Calculated properties

Ti₃Cu₂In₃ [P6̄2m, hexagonal] / HISS / near-Fermi-level density of states (DOS, window half-width ≈ 0.4 eV): 0.373 states/eV per atom / DOS spin polarization near EF: -1.33 % / maximum local spin moment: 0.837 μB
Pd₅Au₂Al [I4/mmm, tetragonal], neutral Pd vacancy (VPd) (next to 4 Al and 8 Pd), periodic cell with 32 atoms / DFT-PBEsol / near-Fermi-level density of states (DOS, window half-width ≈ 0.4 eV): 0.609 states/eV per atom
ScNi₄Cu [F4̄3m, cubic], neutral Cu-on-Ni antisite defect (CuNi), periodic cell with 24 atoms / DFT-HSE06 / near-Fermi-level density of states (DOS, window half-width ≈ 0.4 eV): 0.514 states/eV per atom
Pd₁₂CuIn₃ [P4/mmm, tetragonal], In-site Cd (CdIn) (site 1 of 2), substituted fraction x = 1/6 / DFT-HSE06 / near-Fermi-level density of states (DOS, window half-width ≈ 0.4 eV): 0.522 states/eV per atom